First-principles data

With PBEsol ΔSCF on HSE06 geometries, we obtain for a Ga atom (bonded to 3 N at 1.86 to 1.87 Å; 2.4 Å from the defect's centre; 1.7 Å into the GaN from the interface at the N face (000-1) of GaN) at an N vacancy (charge +3; 0.9 Å into the GaN from the interface at the N face (000-1) of GaN) in a stack of Al0.25Ga0.75N/GaN(0001) with the Al0.25Ga0.75N coherently strained to the substrate (remark: atoms' shifts narrowly missed their lab check; one small model of the interface; the alloy is an ordered stand-in; a final state kept from drawing electrons into an empty level) a core-level Ga 2p binding-energy shift (relative to the mean line inside the GaN without the defect) of 1.67 eV, an initial-state part of the Ga 2p shift (relative to the mean line inside the GaN without the defect) of 1.83 eV and a final-state (screening) part of the Ga 2p shift (relative to the mean line inside the GaN without the defect) of -0.16 eV. With LAK on r²SCAN geometries, we obtain for an O vacancy holding two H (charge +1; as two H on metals; the missing O was bonded to 2 In and 2 Zn; nearest metals Zn at 2.1 Å, In at 2.3 Å, In at 2.5 Å, In at 3.0 Å and Zn at 3.3 Å) in amorphous oxide of In and Zn in the atomic ratio 2:1 (remark: not checked against measurements; a learned potential made the glass; the structure isn't a minimum in HSE06; this form is never the stable one in HSE06) a participation ratio of the spin (as a share of a cell of about 170 atoms) of 0.157. With rev-vdW-DF2, we obtain for H2O adsorbed on the N-terminated (10-11) surface of ε-TaN a zero-point energy change on adsorption of 0.09 eV, a net Bader charge on the adsorbate of 0.00 e, a work function change on adsorption (one adsorbate per 1.12 nm²) of -0.42 eV and a highest harmonic wavenumber of the adsorbate of 3629 cm-1. Calculations on the reaction N-H* + MgCp2 → N-Mg(C5H5)* + CpH (first ligand exchange) on β-Si3N4(0001) substrate with reactive-site densities of 6.0 NH2/nm² and 6.0 NH/nm² (1.50 nm² slab cell) with r²SCAN+rVV10 yield a zero-point correction to the activation barrier (from the adsorbed state) of -0.11 eV, a zero-point correction to the transition-state energy (relative to the separated reactants) of -0.11 eV, a zero-point correction to the adsorption energy before reaction of 0.00 eV and a zero-point correction to the reaction energy (from the separated reactants to the separated products) of -0.06 eV. Calculations on an O atom (bonded to 1 Ga and 2 Zn at 1.88 to 1.91 Å) in a-InGaZnO (In:Ga:Zn = 2:1:1) (quenched structure 5, no defects) with r²SCAN with semicore states (remark: such values missed their lab check; a learned potential made the glass) yield a quadrupole coupling C_Q of ¹⁷O of 4.80 MHz. Calculations on interstitial N paired with interstitial O in Cu [Fm-3m, #225] (periodic simulation cell of 108 sites) with r2SCAN yield a N-O distance (in the most stable configuration found) of 3.71 Å. With optB88-vdW//rev-vdW-DF2, we obtain for the (101) surface plane of Rh2Si [Pnma, #62] (outer planes as cut: Rh/Rh/Rh/Si at depths of 0.0/0.2/0.4/0.7 Å, number 2 by rising energy of 2 such terminations, which differ deeper down, axes: 5.5 × 3.9 × 7.4 Å) (remark: not checked against measurements) a surface energy (at mid-range chemical potentials) of 2.75 J/m2. Calculations on germanium at the phosphorus position in zinc-blende BP [F-43m, #216] (defects of charge -1, ignoring scattering from mobile carriers) with r²SCAN + T-matrix and Boltzmann transport (remark: this method missed its lab check on dopants that give free carriers) yield a threshold defect concentration (lowering the lattice thermal conductivity at 300 K by 10%) of 2.6e+18 cm⁻³ and a threshold defect concentration (lowering the lattice thermal conductivity at 300 K by 50%) of 5.8e+19 cm⁻³. Calculations on Cu_3 cluster on the clean TiC(100) surface (lowest-energy structure found, unreacted with the surface) with PBEsol (remark: the same calculation in r2SCAN+rVV10 missed its lab check) yield a binding energy per atom against isolated adatoms (positive if bound) of 0.61 eV, an energy to detach one atom as an isolated adatom of 1.10 eV, an energy per atom relative to the bulk metal of 0.84 eV and a binding energy per atom against free atoms (positive if bound) of 3.24 eV. With HSE06 on r²SCAN geometries, we obtain for a Zn atom (bonded to 5 O; 3.92 Å from the defect) at interstitial H (charge +1; as a hydroxyl; nearest metals Zn at 2.4 Å, Ga at 2.4 Å, In at 2.4 Å, Ga at 2.8 Å and In at 2.8 Å) in a-InGaZnO (In:Ga:Zn = 1:2:1) (remark: such values missed their lab check; a learned potential made the glass) a quadrupole coupling C_Q of ⁶⁷Zn of -17.2 MHz. Calculations on the reaction MoCl* + H* → Mo* + HCl* on Mo/Si-terminated tetragonal MoSi2(110) with rev-vdW-DF2 (remark: this method missed its lab check; a lower minimum lies just before the saddle) yield an activation barrier from the separately adsorbed reactants of 2.08 eV. With r²SCAN+rVV10, we obtain for CF3 adsorbed on fluorinated α-Al2O3(0001), with 15.3 bridging F per nm² (coverage 0.73 per nm², intact) a shortest nonbonded distance from adsorbate F to surface F of 2.94 Å and a largest change in C-F bond length on adsorption of 0.000 Å.